| Crystal | Symmetry | experiment | Theory | Result |
|---|---|---|---|---|
| Y5Ni2Zn | I4/mcm, #140 | - | r2SCAN meta-GGA | spontaneous magnetization 0.020 T; Fermi-level spin polarization -6 % |
| Gd2LuSbO7 | Imma, #74 | - | r2SCAN meta-GGA | 5d orbital population per Gd atom (occupied states) 1.1; VBM-referenced center of mass of the occupied Gd 5d partial DOS -3.00 eV; 4f orbital population per Gd atom (occupied states) 7.1; VBM-referenced center of mass of the occupied Gd 4f partial DOS -3.10 eV; 5d orbital population per Lu atom (occupied states) 1.2; VBM-referenced center of mass of the occupied Lu 5d partial DOS -3.00 eV |
| KSmSiSe4 | P2_1, #4 | - | r²SCAN+rVV10 | shortest Si–Se distance 2.24 angstrom; shortest Sm–Se distance 2.95 angstrom; shortest K–Se distance 3.30 angstrom |
| NbPd2Ag | P4/mmm, #123 | - | r2SCAN meta-GGA | imaginary part of the interband dielectric function at 3 eV 20; imaginary part of the interband dielectric function at 5 eV 8.2 |
| Zr | P6_3/mmc, #194 | - | r2SCAN meta-GGA | imaginary part of the interband dielectric function at 0.5 eV 72; imaginary part of the interband dielectric function at 0.75 eV 81; imaginary part of the interband dielectric function at 1 eV 48; imaginary part of the interband dielectric function at 1.25 eV 29; imaginary part of the interband dielectric function at 1.5 eV 23; imaginary part of the interband dielectric function at 2 eV 21 |
| BaAuS6 | P-1 | - | r²SCAN+rVV10 | distance between nearest sulfur atoms 2.00 angstrom; shortest Au–S distance 2.38 angstrom; shortest Ba–S distance 3.16 angstrom |
| Heusler LiPd2Ge | Fm-3m, #225 | - | r2SCAN meta-GGA | Pd 4d partial density of states at the Fermi level per eV per Pd atom 0.35; Ge 4s partial density of states at the Fermi level per eV per Ge atom 0.077; Ge 4p partial density of states at the Fermi level per eV per Ge atom 0.59 |
| Ca6Pd2Sn | Immm, #71 | - | r2SCAN meta-GGA | electronic density of states N(E_F) with SO coupling 0.42 per eV per atom |
| KBiF6 | Ia-3 | - | r2SCAN meta-GGA | shortest Bi–F distance 2.00 angstrom; shortest K–F distance 2.66 angstrom |
| Pd5Au2Al | I4/mmm, #139 | - | r2SCAN meta-GGA | plasma frequency 4.16 eV; v_F,rms 3.40 ×10⁵ m/s; product of resistivity and mean free path 15.4 ×10⁻¹⁶ Ω m²; minimum plasma energy ħω_p 3.38 eV; maximum Drude plasma frequency 4.50 eV; product of bulk resistivity and mean free path (ρ_0λ) along the optimal axis 13.1 ×10⁻¹⁶ Ω m² |
| TlIO2Cl2 | Cmcm, #63 | - | r²SCAN+rVV10 shifted to the HSE06 gap | index of refraction along a at a wavelength of 589 nm 2.95; n (E ∥ b, λ = 589 nm) 1.93; refractive index at 589 nm for light polarized along c 2.26 |
| LaAu2Zn5 | Immm, #71 | - | r2SCAN meta-GGA | calculated energy gap including spin-orbit interaction 0.00 eV |
| Y3CoAg | P-1, #2 | - | r2SCAN meta-GGA | total magnetic moment per atom 0.00 μ_B/atom |
| Ag2Cu2AsO6 | C2/m, #12 | - | r²SCAN+U | 4p orbital population per As atom (occupied states) 1.1; centroid of the occupied As 4p PDOS (E_F = 0) -6.19 eV; 2p orbital population per O atom (occupied states) 5.0; centroid of the occupied O 2p PDOS (E_F = 0) -3.73 eV |
| FrHg3Cl7 | C2/m, #12 | - | r²SCAN+rVV10 | E_form -1.11 eV per atom |
| BaPt2Bi2 | P2_1/m, #11 | - | r²SCAN+rVV10 | electronic density of states N(E_F) with SO coupling 0.49 per eV per atom |
| Co2PdPtSi2 | P4mm, #99 | - | r2SCAN meta-GGA | E_form -0.46 eV per atom |
| YMgPd4Ga2 | P4/mmm, #123 | - | r2SCAN meta-GGA | Y 4d partial density of states at the Fermi level per eV per Y atom 0.55; Pd 4d partial density of states at the Fermi level per eV per Pd atom 0.27; Ga 4s partial density of states at the Fermi level per eV per Ga atom 0.075; Ga 4p partial density of states at the Fermi level per eV per Ga atom 0.65 |
| NiAuSe4 | P2/m, #10 | - | r2SCAN meta-GGA | average partial charge on nickel by Bader partitioning 0.58 e; average partial charge on gold by Bader partitioning 0.16 e; average partial charge on selenium by Bader partitioning -0.18 e |
| Ni6InSb | Pmm2, #25 | - | r2SCAN meta-GGA | mean Bader basin volume V_Bader of Ni 11.6 Å3; mean Bader basin volume V_Bader of In 14.4 Å3; mean Bader basin volume V_Bader of Sb 16.4 Å3 |
| Er3Pt4 | R-3 | - | r2SCAN meta-GGA | DOS(E_F) 0.33 per eV per atom |
| Na2TlScBr6 | R3 | - | r²SCAN+rVV10 | atomic volume 30.8 Å³/atom |
| RbMnRuAs2 | I-4m2 | - | r2SCAN meta-GGA | Mn 3d partial density of states at the Fermi level per eV per Mn atom 0.73; Ru 4d partial density of states at the Fermi level per eV per Ru atom 0.95; As 4s partial density of states at the Fermi level per eV per As atom 0.010; As 4p partial density of states at the Fermi level per eV per As atom 0.37 |
| IrPSe | P2_13, #198 | density 10.3 g/cm³ (pyrite type, 298 K, ordered, X-ray density) | r2SCAN meta-GGA | E_above_hull 18 meV per atom; cohesive energy E_c 5.09 eV per atom; volumetric mass density 10.13 g/cc; spin-orbit-corrected formation energy per atom -0.729 eV per atom |
| RbCo2RhCl8 | R-3 | - | r²SCAN+U+rVV10 | local magnetic moment on Co 2.54 μB; local magnetic moment on Rh 0.04 μB |
| CrRuO4 | I4_1md, #109 | - | r²SCAN+U | calculated band gap of the insulating spin channel 2.08 eV |
| Na3(CO3)F | R-3c, #167 | - | r²SCAN shifted to the HSE06 gap | real part of the refractive index at 589 nm with the electric field perpendicular to c 1.53; refractive index at 589 nm for light polarized along c 1.41 |
| SrCaSn | P6_3/mmc, #194 | - | r2SCAN meta-GGA | imaginary part of the interband dielectric function at 0.5 eV 0.52; imaginary part of the interband dielectric function at 0.75 eV 1.8; imaginary part of the interband dielectric function at 1 eV 4.1; imaginary part of the interband dielectric function at 1.25 eV 9.1; imaginary part of the interband dielectric function at 1.5 eV 14; imaginary part of the interband dielectric function at 2 eV 23 |
| TlSrSeBr | R3m, #160 | - | r²SCAN+rVV10 | splitting of the top two valence bands 0.50 eV |
| KTlTaBr6 | P-31c, #163 | - | r²SCAN+rVV10 | mean Bader basin volume V_Bader of K 22.5 Å3; mean Bader basin volume V_Bader of Tl 33.7 Å3; mean Bader basin volume V_Bader of Ta 13.6 Å3; mean Bader basin volume V_Bader of Br 39.7 Å3 |
| Mo2Rh3Zn | P4/mmm, #123 | - | r2SCAN meta-GGA | shortest Rh–Zn distance 2.63 angstrom; shortest Mo–Rh distance 2.68 angstrom |
| LaPt3Ga5 | Pnma, #62 | - | r2SCAN meta-GGA | E_form -0.88 eV per atom |